DFT results

With r2SCAN meta-GGA, we obtain for tin incorporated on the zinc sublattice (Sn_Zn) in monoclinic zinc tungstate (P2/c) (1 of 4 replaced) a substitution energy of 1.99 eV.
Calculations on a neutral lead antisite on the sulfur site (Pb_S) in monoclinic ordered PbS0.4Se0.6 (C2/m) (pure-element reservoirs, 30-atom supercell) with DFT (PBEsol) yield a formation energy of 3.06 eV.